{"formula": "aqueous-phase [Al(C3H6NO3)(H2O)4]2+", "case": "octahedral, singlet, ligand bound by 1 amine N and 1 carboxyl O, protonated at alcohol O; ligand, in any protonation state: L-serinate", "xc": "ωB97M-V/SMD//B3LYP-D4 with no outer waters", "intrinsic atomic orbital (IAO) charge of the Al atom [e]": 1.51, "intrinsic atomic orbital charge on the L-serinate ligand [e]": -0.34, "IAO group charge averaged over the water ligands [e]": 0.21, "q_IAO(most positive H) [e]": 0.458}